At the TASK level, rhombohedral Sc2InAlN4 [R3m, no. 160] (+2.25% (0001) biaxial strain) shows a theoretical lowest direct band-gap energy E_dir of 2.649 eV. According to HSE06, monoclinic BeCd2Te3 [Cc, no. 9] has a theoretical lowest direct band-gap energy E_dir of 2.346 eV. At the HSE06 level, orthorhombic Cs2TiSe3 [Cmcm, no. 63] shows a theoretical lowest direct band-gap energy E_dir of 1.855 eV. At the HSE06 level, rhombohedral Zr2TiS3Se3 [R3, no. 146] shows a theoretical lowest direct band-gap energy E_dir of 1.505 eV. At the HSE12 level, monoclinic Ba3Sr3Te2Se4 [C2, no. 5] shows a theoretical lowest direct band-gap energy E_dir of 3.162 eV. At the HSE06 level, hexagonal Al5C3N [P63mc, no. 186] (-3% (10-10) biaxial strain) shows a theoretical lowest direct band-gap energy E_dir of 2.150 eV. At the LDA level, half-Heusler LiAlSn (remark: doubtful: the gap is so narrow that the bands may be crossed or inverted) shows a theoretical lowest direct band-gap energy E_dir of 1.231 eV. According to PBEsol, Ca2LaTaO6 [R-3] has a theoretical lowest direct band-gap energy E_dir of 4.055 eV. At the r²SCAN+rVV10 level, tetragonal BaZnAsF [P4/nmm, no. 129] shows a theoretical lowest direct band-gap energy E_dir of 0.567 eV. According to LDA, SrGaTlS4 [P4/nbm] has a theoretical lowest direct band-gap energy E_dir of 1.694 eV. According to LAK, MgHgSn2As3P [P1] (+2.25% biaxial strain in the (001) plane) has a theoretical lowest direct band-gap energy E_dir of 0.432 eV. According to r2SCAN, PbSc2GeO6 [R3] has a theoretical lowest direct band-gap energy E_dir of 2.832 eV.